DFT results

Crystal, Symmetry, System, Theory, "Mean CLTE, 300 K to 1200 K (MD, DFT-corrected potential) [ppm/K]", Magnitude of the average coefficient of linear thermal expansion between 300 and 1200 K [ppm/K]
UO3, No. 62, temperature: 1200, PET-OMat corrected by r2SCAN, -3.3, 3.3
AlPO4, No. 9, temperature: 1200, PET-MAD corrected by r2SCAN, 6.8, 6.8
Sc4Ba3O9, No. 166, temperature: 1200, PET-MAD corrected by r2SCAN, 13.3, 13.3
WPaTlO6, No. 46, temperature: 1200, PET-MAD corrected by r2SCAN, 7.4, 7.4